Simulation summary

r2SCAN gives AcLuO3 [Cm] (remark: doubtful: the cell's symmetry or starting geometry may have kept it from a lower structure) a cell volume per atom of 15.6 Å^3/atom. TPSS predicts that CsRbCdZn2O4 [Cm] has a theoretical energy band gap of 1.33 eV. r2SCAN gives HgPb2I2Cl2 [No. 8] (remark: doubtful: the cell and its end members may not have kept one structure) a ΔH_mix relative to HgPb2Cl4 (C2/m) and HgPb2I4 (C2/m) of 2.455 meV per atom. TASK predicts that Ga2Al2BAs5 [No. 160] has a directional harmonic mean hole mass ⟨1/mh*⟩⁻¹ of 0.178 m_e. TASK predicts that AlGa2P2Sb [No. 8] (biaxially strained by -2% in the (100) plane) has a theoretical minimum direct band gap of 1.276 eV. rSCAN gives AcAg2BSe3S [No. 1] (remark: doubtful: it includes the strain energy of another functional's geometry) a heat of formation of -0.89 eV per atom. AM05 predicts that KBeSb [No. 187] has a min. optical phonon freq. at Γ (imag. as negative) of 89.98 cm-1. MACE-MPA-0+D3(BJ) (machine-learned potential) predicts that ScSb3Se4TeS [No. 6] has a shear modulus (VRH average) of 17.56 GPa, an E_Hill of 45.21 GPa, an ω_max(Γ) of the simulation cell of 240.8 cm-1, a ΔH_mix relative to ScSb3Se4Te2 (Pm) and ScSb3Se4S2 (Pm) of 14.98 meV per atom and a VRH Poisson's ratio of 0.287.